Computed values

| formula | symmetry | case | method | remark | result |
|---|---|---|---|---|---|
| amorphous SiO2 network averaging 1/6 OH group per Si atom (model stoichiometry Si36O75H6) | - | reaction Si-O + NH3 → Si-NH2 + H-O of one molecule with one Si-O bond, one typical bond, r = 1.61 Å, θ(Si–O–Si) = 134°, nearest neighbors of attacked Si: 4 O, of leaving O: 2 Si | rev-vdW-DF2 on r2SCAN+rVV10 geometries | barely checked against measurements; the glass is a bond-switching model; probably about 0.2 eV too low, to judge by coupled cluster on molecules | ETS (vs. free gas + empty glass) 1.70 eV; ΔE‡ relative to the molecule's lowest minimum beside the bond 2.03 eV |
| Cu self-adatom at a close-packed step on Cu(100), W impurities filling alternate edge positions | - | - | transition-state theory on PBEsol | the same calculation in r2SCAN+rVV10 missed its lab check on barriers; the added element's arrangement is assumed; the prefactor is assumed, and may be tenfold off | single-path rate of adatom descent at the step via atomic exchange at 25 °C 1.1e+08 s⁻¹; single-path rate of adatom descent at the step via atomic exchange at 100 °C 9e+08 s⁻¹; single-path rate of adatom descent at the step via atomic exchange at 250 °C 9.8e+09 s⁻¹; single-path rate of adatom descent at the step via atomic exchange at 400 °C 3.7e+10 s⁻¹ |
| NiCl2 surface with (10-14) orientation | - | reaction Ni(py)* + 2 Cl* → Ni vacancy + NiCl2(py)(g) (py = pyridine) at a top Ni atom (originally bonded to 5 Cl), 1.44 nm^2 surface supercell | ωB97M-V//r2SCAN+rVV10 | not checked against measurements | ΔE_des of the etch product 3.43 eV |
| a-InGaZnO4 obtained at a quenching rate of 3 K ps⁻¹ | - | O atom (bonded to 1 In and 2 Ga at 1.83 to 2.16 Å) (the higher in coupling of 2 such), defect-free, melt-quenched sample 1 | HSE06 on r2SCAN geometries | such values missed their lab check; a learned potential made the glass | ¹⁷O QCC (C_Q) 4.59 MHz |
| monoclinic hafnium dioxide | - | Ni_i, charge +3, spin 1/2, about C1 symmetry, nucleus: Ni with 4 O at 1.83 Å and 2 Hf at 2.56 to 2.61 Å, part of the defect and with the most spin | DD-PBE0 on HSE06 geometries | not checked against measurements | ⁶¹Ni quadrupole coupling constant 44.3 MHz |
| methylated a-SiO2 slab modeling SiOCH, bearing 2.8 Si-CH3 groups and 1.4 OH groups per nm² | - | reaction OH* + nPrCOOH → C4H7O2* + H2O (nPrCOOH = butanoic acid), simulation cell cross-section 1.45 nm² | r2SCAN+rVV10 | one patch of a glass that a learned potential made; the slab may have a lower form | product-state length of the newly formed Si–O bond 1.66 angstrom |
| wurtzite gallium mononitride | P63mc, no. 186 | V_Ga, charge 0, spin 3/2, about C3v symmetry, nucleus: Ga with 4 N at 1.94 to 1.96 Å, 4.93 Å from the atom with the most spin | HSE | - | CQ(⁶⁹Ga) 4.14 MHz; quadrupole asymmetry parameter 0.00; atomic spin population (Voronoi partitioning) -0.001 electrons; net p-electron spin within the atom's projector augmented-wave sphere -0.001 electrons |
| a 2-atom Zn cluster on monolayer WSe2 | - | unreacted with the surface | HSE06+D3(BJ)//r2SCAN+rVV10 | the same calculation in r2SCAN+rVV10 missed its lab check; the program warned about an electronic state | energy of the heaped or upright form less the flat-lying form 0.18 eV |